Computed values

[rVV10+SOC] Li6UO6 (R-3m), (10-11) surface, 10.3 Å film: ionisation energy = 4.6 eV
[HSE06 hybrid DFT] monoclinic YMoN3(110) surface (P2_1/m), 11.9 Å slab: γ_surf = 0.9 J m-2
[DFT (PBEsol)] RbNa2H3 (Immm), (100) surface, 7.6 Å film: ionisation energy = 3.9 eV
[r2SCAN meta-GGA] trigonal Ti5NbC3N3 (P3m1), P atom occupying a N lattice site (site 3 of 3), 1-in-12 replacement: near-Fermi-level density of states (DOS, window half-width ≈ 0.4 eV) = 0.334 states/eV per atom
[PBE0-1/3] wurtzite BN, Cl atom occupying a N lattice site, 1-in-36 replacement: calculated widest DOS gap near the Fermi level EF = 5.101 eV, calculated energy of the lowest unoccupied state relative to the highest occupied state = 1.494 eV, net spin magnetization integrated over the cell = 1.999 μB, highest spin moment of any atom = 0.206 μB [observed: undoped BN (phase not stated): band gap = 6.4 eV (300 K, indirect)]
[PBEsol+SOC] tetragonal LiUN2 (I4_1/amd) (remark: doubtful): magnetic moment = 0.1 μB/atom
[r2SCAN meta-GGA] trigonal K3Ta2FeO9 (P-3m1): highest spin moment of any atom = 2.379 μB
[r2SCAN meta-GGA] monoclinic Be2Cd2Sn3PbAs8 (C2): formation energy per atom = -0.2 eV per atom
[HSE06+D3(BJ)] triclinic LiO8 (P-1), Ca atom occupying a Li lattice site, 1-in-4 replacement (remark: doubtful: a missing or small moment may come from starting with too little spin, or none): near-Fermi-level density of states (DOS, window half-width ≈ 0.4 eV) = 0.126 states/eV per atom
[DFT (PBEsol)] cubic TiCuNiAl (F-43m): reflectivity at 589 nm = 47.28 %, n(589 nm) = 3.234, extinction coefficient at 589 nm = 2.571, n(193 nm) = 1.470, extinction coefficient at 193 nm = 2.237
[r2SCAN meta-GGA] monoclinic SrPdIn4(100) surface (P2_1/m), 4.4 Å slab: near-Fermi-level density of states (DOS, window half-width ≈ 0.2 eV) = 0.594 states/eV per atom
[r2SCAN+SOC] triclinic Pd2BiO4 (P-1), Sn atom occupying a Bi lattice site, 1-in-4 replacement (remark: doubtful: it includes the strain energy of another functional's geometry): substitution energy E_sub = -0.1 eV
[rMS-RPBEl] trigonal Sn3PtS6Se2 (P3m1), neutral S-on-Se antisite (next to 3 Pt), calculated in a cell of 36 atoms: calculated widest DOS gap near the Fermi level EF = 0.660 eV, calculated energy of the lowest unoccupied state relative to the highest occupied state = 0.660 eV
[DFT (PBEsol)] monoclinic NiGeP3 (Cc) (remark: without LO-TO splitting): maximum zone-center phonon frequency (no LO-TO splitting) = 497 cm-1
[DFT (PBEsol)] ordered WSe1.5Te0.5, S atom occupying a Se lattice site (site 1 of 3) in a sheet, x_S = 16.7% (remark: doubtful): E_vac − E_CBM = 5.1 eV
[WC] CoNi2 (P-3m1): formation energy per atom = 0.0 eV per atom